Relaxed structures from a DFT study of C on Al's site next to La on Al's site in Al2O3 (R-3c)

They can include metastable forms, forms that only their symmetry keeps from distorting, and reference structures, such as a clean host or a free molecule. Many lattices were held, and may come from another functional. Learned potentials proposed many of the starting structures, and made any amorphous part.

A supercell with the defect (30 Al, 1 C, 1 La and 48 O atoms, charge +1), relaxed in r2SCAN:
80
Lattice="4.7596 8.2438 0 9.5191 0 0 4.7596 -2.7479 -8.6642" pbc="T T T"
Al 9.552 -0.003 -8.433
Al 16.718 4.108 -8.389
Al 11.847 4.212 -8.38
O 10.527 -1.347 -7.575
O 7.845 -0.115 -7.58
O 10.29 1.48 -7.574
O 17.389 5.634 -7.553
O 5.403 -1.158 -7.528
O 12.955 -0.052 -7.47
C 14.256 -0.045 -7.51
O 14.892 1.069 -7.452
O 8.081 2.714 -7.539
O 12.751 2.829 -7.455
O 10.224 4.033 -7.536
O 15.081 4.002 -7.484
O 12.551 5.702 -7.536
Al 14.298 5.505 -6.763
Al 7.205 1.332 -6.677
Al 11.885 1.467 -6.657
Al 9.459 5.454 -6.673
Al 7.242 -1.377 -6.168
Al 11.871 -1.442 -6.189
Al 9.514 2.74 -6.239
Al 14.213 2.845 -6.226
O 11.213 0.116 -5.459
O 6.368 2.559 -5.482
O 4.008 -1.496 -5.363
O 8.881 -1.472 -5.435
O 6.415 0.049 -5.369
O 8.61 1.338 -5.426
O 13.365 1.413 -5.386
O 11.137 2.654 -5.36
O 8.777 4.229 -5.399
O 13.528 4.296 -5.416
O 10.95 5.533 -5.435
O 15.758 5.456 -5.369
Al 9.562 0.007 -4.563
Al 7.131 4.028 -4.598
Al 11.88 4.159 -4.563
Al 4.734 0.001 -4.515
Al 7.15 1.306 -4.074
Al 11.896 1.404 -4.065
Al 9.492 5.481 -4.062
Al 14.305 5.493 -4.103
O 7.83 2.81 -3.363
O 8.068 -0.081 -3.312
O 3.289 0.033 -3.273
O 10.255 1.232 -3.277
O 12.668 2.876 -3.285
O 5.67 4.085 -3.278
O 12.66 5.384 -3.312
O 15.036 6.972 -3.254
O 5.496 1.23 -3.237
O 10.42 4.158 -3.192
O 7.889 5.395 -3.159
O 10.221 6.93 -3.146
Al 4.764 2.721 -2.406
Al 11.975 6.839 -2.397
Al 7.121 6.924 -2.388
Al 9.468 2.611 -2.282
Al 7.018 4.058 -1.994
Al 12.012 4.066 -1.975
Al 9.528 -0.049 -1.938
Al 4.76 0.068 -1.917
O 8.706 1.295 -1.222
O 11.027 2.791 -1.183
O 8.469 3.611 -1.174
O 6.387 -0.196 -1.057
O 4.027 1.528 -1.084
O 6.186 2.669 -1.084
O 4.122 3.993 -1.096
O 6.448 5.621 -1.063
O 11.59 5.567 -1.089
O 13.451 6.881 -1.052
O 8.399 7.217 -1.066
O 1.549 -0.021 -0.999
La 9.475 5.346 -0.741
Al 7.194 1.301 -0.354
Al 2.361 1.481 -0.33
Al 4.789 5.489 -0.246

A supercell with the defect (30 Al, 1 C, 1 La and 48 O atoms, charge +1), relaxed in HSE06:
80
Lattice="4.7596 8.2438 0 9.5191 0 0 4.7596 -2.7479 -8.6642" pbc="T T T"
Al 9.553 -0.003 -8.432
Al 16.719 4.107 -8.387
Al 11.846 4.213 -8.379
O 10.528 -1.348 -7.576
O 7.845 -0.116 -7.58
O 10.291 1.481 -7.574
O 17.389 5.634 -7.553
O 5.399 -1.153 -7.524
O 12.963 -0.051 -7.467
C 14.257 -0.045 -7.505
O 14.89 1.066 -7.456
O 8.081 2.713 -7.54
O 12.754 2.828 -7.457
O 10.224 4.033 -7.536
O 15.079 4.002 -7.486
O 12.552 5.702 -7.537
Al 14.299 5.505 -6.765
Al 7.207 1.331 -6.676
Al 11.886 1.469 -6.656
Al 9.458 5.454 -6.672
Al 7.243 -1.377 -6.166
Al 11.871 -1.442 -6.187
Al 9.514 2.74 -6.239
Al 14.212 2.846 -6.223
O 11.214 0.116 -5.459
O 6.367 2.558 -5.485
O 4.006 -1.496 -5.361
O 8.883 -1.472 -5.435
O 6.415 0.049 -5.369
O 8.61 1.337 -5.427
O 13.365 1.415 -5.386
O 11.137 2.655 -5.36
O 8.777 4.229 -5.399
O 13.528 4.297 -5.416
O 10.949 5.534 -5.435
O 15.758 5.455 -5.369
Al 9.563 0.008 -4.564
Al 7.131 4.025 -4.601
Al 11.878 4.16 -4.564
Al 4.733 0.002 -4.516
Al 7.15 1.304 -4.071
Al 11.896 1.405 -4.063
Al 9.491 5.481 -4.059
Al 14.305 5.493 -4.102
O 7.827 2.81 -3.366
O 8.068 -0.083 -3.312
O 3.289 0.034 -3.273
O 10.254 1.232 -3.278
O 12.669 2.877 -3.285
O 5.67 4.085 -3.278
O 12.66 5.384 -3.312
O 15.037 6.973 -3.253
O 5.496 1.229 -3.238
O 10.42 4.16 -3.192
O 7.889 5.396 -3.158
O 10.22 6.93 -3.145
Al 4.764 2.721 -2.407
Al 11.973 6.837 -2.398
Al 7.122 6.923 -2.39
Al 9.467 2.611 -2.282
Al 7.019 4.058 -1.995
Al 12.012 4.066 -1.975
Al 9.528 -0.05 -1.935
Al 4.76 0.068 -1.916
O 8.705 1.295 -1.225
O 11.028 2.79 -1.185
O 8.47 3.614 -1.179
O 6.388 -0.197 -1.058
O 4.028 1.529 -1.085
O 6.186 2.668 -1.084
O 4.122 3.993 -1.095
O 6.448 5.622 -1.063
O 11.584 5.567 -1.09
O 13.449 6.88 -1.051
O 8.401 7.213 -1.067
O 1.551 -0.02 -0.998
La 9.473 5.347 -0.735
Al 7.194 1.299 -0.359
Al 2.362 1.482 -0.334
Al 4.79 5.489 -0.247

A supercell with the defect (30 Al, 1 C, 1 La and 48 O atoms, charge +1), relaxed in PBEsol:
80
Lattice="4.7596 8.2438 0 9.5191 0 0 4.7596 -2.7479 -8.6642" pbc="T T T"
Al 9.546 -0.004 -8.432
Al 16.716 4.109 -8.386
Al 11.849 4.204 -8.377
O 10.529 -1.348 -7.579
O 7.844 -0.116 -7.58
O 10.287 1.48 -7.575
O 17.389 5.636 -7.552
O 5.408 -1.156 -7.534
O 12.95 -0.058 -7.467
C 14.255 -0.042 -7.515
O 14.887 1.08 -7.46
O 8.083 2.716 -7.539
O 12.758 2.824 -7.467
O 10.223 4.029 -7.536
O 15.077 3.993 -7.494
O 12.547 5.703 -7.539
Al 14.297 5.502 -6.772
Al 7.2 1.335 -6.682
Al 11.887 1.462 -6.665
Al 9.462 5.455 -6.676
Al 7.24 -1.375 -6.167
Al 11.873 -1.441 -6.188
Al 9.514 2.739 -6.237
Al 14.215 2.838 -6.233
O 11.214 0.117 -5.459
O 6.37 2.558 -5.48
O 4.01 -1.497 -5.362
O 8.885 -1.474 -5.438
O 6.412 0.052 -5.372
O 8.608 1.339 -5.424
O 13.366 1.411 -5.39
O 11.138 2.653 -5.361
O 8.78 4.23 -5.395
O 13.527 4.296 -5.423
O 10.948 5.533 -5.433
O 15.757 5.453 -5.373
Al 9.563 0.007 -4.568
Al 7.131 4.031 -4.597
Al 11.881 4.156 -4.568
Al 4.736 0.001 -4.52
Al 7.153 1.311 -4.071
Al 11.896 1.402 -4.065
Al 9.493 5.48 -4.059
Al 14.303 5.493 -4.104
O 7.834 2.818 -3.351
O 8.069 -0.083 -3.314
O 3.293 0.031 -3.271
O 10.254 1.233 -3.276
O 12.668 2.877 -3.29
O 5.67 4.086 -3.281
O 12.654 5.382 -3.311
O 15.036 6.972 -3.257
O 5.498 1.23 -3.239
O 10.415 4.154 -3.182
O 7.89 5.394 -3.152
O 10.221 6.929 -3.141
Al 4.763 2.721 -2.41
Al 11.973 6.839 -2.395
Al 7.12 6.927 -2.385
Al 9.469 2.618 -2.278
Al 7.02 4.06 -1.986
Al 12.008 4.063 -1.972
Al 9.527 -0.049 -1.943
Al 4.764 0.069 -1.913
O 8.713 1.298 -1.216
O 11.019 2.793 -1.174
O 6.391 -0.197 -1.056
O 4.023 1.529 -1.084
O 6.183 2.668 -1.085
O 8.465 3.606 -1.14
O 4.122 3.993 -1.098
O 6.45 5.623 -1.062
O 11.589 5.562 -1.078
O 13.446 6.882 -1.052
O 8.404 7.218 -1.055
O 1.549 -0.029 -1.001
La 9.475 5.35 -0.752
Al 7.197 1.308 -0.352
Al 2.354 1.476 -0.327
Al 4.786 5.489 -0.247

A supercell with the defect (30 Al, 1 C, 1 La and 48 O atoms, charge +1), relaxed in RPBE:
80
Lattice="4.7596 8.2438 0 9.5191 0 0 4.7596 -2.7479 -8.6642" pbc="T T T"
Al 9.546 -0.005 -8.431
Al 16.716 4.11 -8.384
Al 11.849 4.204 -8.376
O 10.524 -1.349 -7.578
O 7.846 -0.112 -7.58
O 10.291 1.475 -7.576
O 17.39 5.632 -7.552
O 5.409 -1.161 -7.542
O 12.947 -0.055 -7.476
C 14.256 -0.042 -7.519
O 14.892 1.081 -7.464
O 8.079 2.715 -7.537
O 12.754 2.823 -7.468
O 10.226 4.033 -7.536
O 15.078 3.997 -7.495
O 12.55 5.7 -7.537
Al 14.296 5.502 -6.774
Al 7.201 1.335 -6.681
Al 11.888 1.462 -6.665
Al 9.462 5.455 -6.676
Al 7.242 -1.375 -6.166
Al 11.871 -1.443 -6.187
Al 9.514 2.738 -6.237
Al 14.214 2.84 -6.235
O 11.213 0.113 -5.46
O 6.367 2.561 -5.48
O 4.007 -1.494 -5.362
O 8.885 -1.47 -5.438
O 6.411 0.047 -5.371
O 8.612 1.338 -5.424
O 13.37 1.412 -5.389
O 11.136 2.656 -5.361
O 8.778 4.226 -5.396
O 13.524 4.293 -5.423
O 10.951 5.534 -5.433
O 15.761 5.451 -5.372
Al 9.564 0.007 -4.567
Al 7.131 4.029 -4.596
Al 11.879 4.157 -4.567
Al 4.736 0.002 -4.52
Al 7.154 1.31 -4.07
Al 11.896 1.402 -4.065
Al 9.492 5.48 -4.06
Al 14.303 5.493 -4.104
O 7.838 2.814 -3.353
O 8.065 -0.083 -3.313
O 3.289 0.032 -3.271
O 10.255 1.237 -3.276
O 12.67 2.874 -3.289
O 5.666 4.085 -3.28
O 12.656 5.386 -3.311
O 15.039 6.969 -3.256
O 5.5 1.233 -3.238
O 10.41 4.151 -3.184
O 7.889 5.398 -3.154
O 10.224 6.926 -3.142
Al 4.764 2.721 -2.408
Al 11.973 6.838 -2.394
Al 7.121 6.928 -2.384
Al 9.468 2.618 -2.277
Al 7.018 4.062 -1.986
Al 12.008 4.061 -1.972
Al 9.527 -0.048 -1.941
Al 4.765 0.071 -1.914
O 8.714 1.297 -1.212
O 11.019 2.794 -1.171
O 6.388 -0.193 -1.055
O 4.02 1.527 -1.083
O 6.186 2.667 -1.083
O 8.462 3.607 -1.139
O 4.121 3.996 -1.097
O 6.447 5.619 -1.061
O 11.591 5.558 -1.075
O 13.45 6.882 -1.051
O 8.407 7.222 -1.052
O 1.548 -0.024 -0.999
La 9.476 5.351 -0.757
Al 7.198 1.308 -0.35
Al 2.353 1.477 -0.326
Al 4.787 5.489 -0.247
